rev-vdW-DF2 predicts that tetragonal titanium dihydride (P42/mnm) has a DOS within ~0.2 eV of EF of 0.341 states/eV per atom and a total energy relative to the CaF₂-type structure of 219.8 meV atom⁻¹.
PW91 gives A15 Ta3Si (Pm-3n) a DOS within ~0.2 eV of EF of 1.052 states/eV per atom.
DFT (PBE) gives cubic CdPdMgLi (F-43m) a DOS within ~0.2 eV of EF of 0.365 states/eV per atom, an avg. Fermi velocity vF of 9.405 10⁵ m/s, a Voigt–Reuss–Hill shear modulus of 23.69 GPa, a Young's modulus (Voigt–Reuss–Hill average) of 63.53 GPa, a second-order elastic constant C11 of 77.33 GPa and a second-order elastic constant C12 of 61.08 GPa.
WC+SOC gives CsCl-type ruthenium monoaluminide (at 12 GPa) a DOS within ~0.2 eV of EF of 0.712 states/eV per atom and an avg. Fermi velocity vF of 5.966 10⁵ m/s.
DFT (PBE) predicts that cubic yttrium monoselenide (Fm-3m) (on the lattice of YS) has a DOS within ~0.2 eV of EF of 0.438 states/eV per atom, an avg. Fermi velocity vF of 9.348 10⁵ m/s, a Drude ħω_p (rms average over x, y and z) of 7.005 eV and a bulk resistivity × MFP, directional mean of 9.777 10⁻¹⁶ Ω m².
DFT (PBE) predicts that WRuN (R3m) has a DOS within ~0.2 eV of EF of 0.530 states/eV per atom and an avg. Fermi velocity vF of 3.213 10⁵ m/s.
r2SCAN+SOC predicts that hexagonal yttrium dicarbide (P6/mmm) has a DOS within ~0.2 eV of EF of 0.424 states/eV per atom, an avg. Fermi velocity vF of 6.280 10⁵ m/s, a Drude ħω_p (rms average over x, y and z) of 7.841 eV, an ωp (basal plane) of 8.197 eV, a Drude plasma energy ħω_p along the c axis of 7.076 eV and a bulk resistivity × MFP, directional mean of 6.313 10⁻¹⁶ Ω m².
r2SCAN meta-GGA gives rhombohedral In2NSb (R3m) a DOS within ~0.2 eV of EF of 0.276 states/eV per atom, a Drude ħω_p (rms average over x, y and z) of 3.464 eV, an ωp (basal plane) of 3.925 eV, a Drude plasma energy ħω_p along the c axis of 2.279 eV, a bulk resistivity × MFP, directional mean of 26.95 10⁻¹⁶ Ω m² and a ρλ figure of merit for basal-plane transport of 21.95 10⁻¹⁶ Ω m².
DFT (PBEsol) gives cubic scandium monobismuthide (Fm-3m) (on the lattice of ScSb) a DOS within ~0.2 eV of EF of 0.194 states/eV per atom, an avg. Fermi velocity vF of 6.887 10⁵ m/s, a Voigt–Reuss–Hill shear modulus of 38.53 GPa, a Young's modulus (Voigt–Reuss–Hill average) of 100.5 GPa, a second-order elastic constant C11 of 202.0 GPa and a second-order elastic constant C12 of 27.37 GPa.
r2SCAN meta-GGA predicts that D022-Ga3Ti (+1% biaxial strain in the (001) plane, other dimensions held) has a DOS within ~0.2 eV of EF of 0.350 states/eV per atom, an avg. Fermi velocity vF of 5.776 10⁵ m/s, an E_strain of 2.867 meV atom⁻¹ and a mean in-plane stress σ∥ (positive = tensile) of 2.859 GPa.
DFT (PBEsol) predicts that NiAs-type CuSn (+2% uniaxial strain along [0001]) has a DOS within ~0.2 eV of EF of 0.334 states/eV per atom, an avg. Fermi velocity vF of 11.46 10⁵ m/s, a Drude ħω_p (rms average over x, y and z) of 8.185 eV, an ωp (basal plane) of 8.497 eV, a Drude plasma energy ħω_p along the c axis of 7.524 eV and a bulk resistivity × MFP, directional mean of 8.969 10⁻¹⁶ Ω m².
RPBE predicts that ZrOs (Pm-3m) has a DOS within ~0.2 eV of EF of 0.197 states/eV per atom, an avg. Fermi velocity vF of 8.918 10⁵ m/s, a Drude ħω_p (rms average over x, y and z) of 4.720 eV and a bulk resistivity × MFP, directional mean of 19.31 10⁻¹⁶ Ω m².